First-principles data

We ran DFT-HSE06 on tetragonal Ru₃RhSn₈ (P422) and found that its mean atomic volume is 19.3 A^3/atom.

When trigonal Zr₂S₂SeTe (P3m1) (biaxial ε∥ = +0.5%, (0001) plane) is calculated with r²SCAN+D3(BJ), the mean atomic volume is 25.5 A^3/atom.

We ran SevenNet-0 (machine-learned potential) on tetragonal Ga₇PSb₆ (I4̄m2) and found that its C44 is 20.15 GPa, its νH is 0.325, its hardness (Vickers, empirical estimate) is 2.622 GPa, its longitudinal acoustic velocity (polycrystalline average) is 3.592 km/s, its isotropic aggregate VS is 1.827 km/s and its elastic-constant Debye temperature TD is 199.6 K.

When orthorhombic HfZr₂CN₂ (Imm2) is calculated with PET-OMAD-S (machine-learned potential), the formation enthalpy is -1.69 eV per atom.

We ran DFT-HSE06 on rhombohedral SnZnTe₂ (R3m) (remark: doubtful: it includes the strain energy of another functional's geometry) and found that its formation enthalpy is -0.32 eV per atom.

When hexagonal Ca₄N₂ClI (P6̄m2) is calculated with MACE-MPA-0+D3(BJ) (machine-learned potential), the C44 is 28.64 GPa, the νH is 0.244, the longitudinal acoustic velocity (polycrystalline average) is 5.409 km/s, the isotropic aggregate VS is 3.149 km/s and the elastic-constant Debye temperature TD is 380.9 K.

We ran DFT-r2SCAN on rhombohedral MgCd₃S₂Se₂ (R3m) and found that its me* is 0.23 m₀.

When ilmenite CdSnO3 (R-3) is calculated with GW (G0W0 from PBE), the theoretical smallest direct gap is 2.416 eV. In experiments on it, the band gap is 3.07 eV (ilmenite).

When rhombohedral Na₃Sc₂AlSb₃H₃ (R3) is calculated with PET-MAD-S 1.6+D3(BJ) (machine-learned potential) (remark: doubtful: the cell is unstable against strain in DFT), the bulk modulus K is 40 GPa.

When orthorhombic InAl₂B₂N₅ (Imm2) is calculated with DFT-PBEsol, the mean atomic volume is 9.2 A^3/atom.

We ran DFT-r2SCAN on tetragonal Mg₂LaZn₂ (I4/mmm) (biaxial ε∥ = -2%, (110) plane) and found that its lowest ω_opt(Γ) (< 0 if imaginary) is 96.68 cm-1.

When ScCu4Cd (F-43m) (-1.2% biaxial strain in the (110) plane) is calculated with optPBE-vdW, the DOS within ~0.2 eV of EF is 0.492 states/eV per atom, the elastic strain energy is 2.781 meV per atom and the mean in-plane normal stress in the tension-positive convention is -2.396 GPa.

When orthorhombic Al₃GaP₂As₂ (Amm2) (ε = +1.6% along [100], all other strain components zero) is calculated with DFT-r2SCAN, the static dielectric constant ε0 is 10.6.

We ran BEEF-vdW on hexagonal Ti₄C₂GeZn (P6̄m2) (cell parameters taken from Ti₄C₂GeSn) and found that its theoretical E_gap is 0.00 eV.

When Li2ZrSe3 (C2/m) is calculated with PET-OMAD-S (machine-learned potential), the formation enthalpy is -1.34 eV per atom.

When Ge2STe (Cm) (+1.5% biaxial strain in the (100) plane) is calculated with SevenNet-l3i5 (machine-learned potential) (remark: doubtful: it relaxed to a cell whose proportions differ from the given one's by over 8%; without LO-TO splitting), the highest phonon wavenumber at q = 0 (without LO–TO splitting) is 211 cm-1.

We ran PET-OMAD-S (machine-learned potential) on Sc2GaN3 (P2/m) and found that its mean atomic volume is 10.6 A^3/atom.

We ran PET-OMat-S (machine-learned potential) on CaCdLaAg (P4mm) and found that its mean atomic volume is 28.4 A^3/atom.

We ran mBEEF on monoclinic HfZrTiS₆ (Cm) (remark: doubtful) and found that its me* is 0.84 m₀.

When monoclinic CaMg₃H₄N₄ (P2) is calculated with r²SCAN+rVV10, the mean atomic volume is 10.4 A^3/atom.

We ran DFT-r2SCAN on monoclinic Sr₂Ca₄TeSe₅ (C2/m) (remark: doubtful) and found that its me* is 0.39 m₀.

We ran HISS on FeSi (Pm-3m) (+2% biaxial strain in the (001) plane) and found that its theoretical E_gap is 0.00 eV. Experimentally, FeSi (cubic) has a band gap of 0.06 eV (approximate, at or below 100 K; gap disappears on warming).

We ran DFT-HSE06 on IrNiIn4 (P4/mmm) and found that its DOS within ~0.2 eV of EF is 0.393 states/eV per atom.

When monoclinic magnesium tantalate (C2/m) is calculated with SevenNet-l3i5 (machine-learned potential), the lowest ω_opt(Γ) (< 0 if imaginary) is -83.34 cm-1.

We ran DFT (LDA) on Cs2SiH6 (Fm-3m) and found that its bulk modulus K is 23 GPa.

We ran DFT-PBEsol on monoclinic sodium antimonite (C2/c) (remark: doubtful: it relaxed to a cell whose proportions differ from the given one's by over 8%) and found that its mean atomic volume is 15.1 A^3/atom.

We ran DFT-HSE06 on trigonal BaPdAsO₆ (P312) and found that its theoretical E_gap is 0.00 eV.

When Be2Zn4Se4STe (P1) is calculated with DFT-r2SCAN, the static dielectric constant ε0 is 9.1.

When tetragonal Cs₂SnCl₄IBr (I4mm) is calculated with PET-OMAD-S (machine-learned potential), the formation enthalpy is -1.46 eV per atom.

We ran DFT (LDA) on Sn2Se3 (R-3m) (remark: without LO-TO splitting) and found that its highest phonon wavenumber at q = 0 (without LO–TO splitting) is 209 cm-1.

When trigonal Fe₇Al₂ (P3̄m1) is calculated with DFT-HSE06, the DOS within ~0.2 eV of EF is 0.318 states/eV per atom, the spin polarization P close to the Fermi level is -20.93 % and the largest single-site spin moment (m_max) is 3.040 Bohr magnetons.

We ran PET-OMat-S (machine-learned potential) on rhombohedral MgCdC₂N₄ (R3̄m) (superlattice period 2 + 2) and found that its average κL at 300 K is 3.695 W m⁻¹ K⁻¹, its lattice contribution to the thermal conductivity normal to the c axis at 300 K is 3.853 W m⁻¹ K⁻¹, its c-axis phonon thermal conductivity κph at T = 300 K is 3.377 W m⁻¹ K⁻¹ and its isotopically pure lattice thermal conductivity κ_pure at 300 K, averaged over x, y and z is 3.717 W m⁻¹ K⁻¹.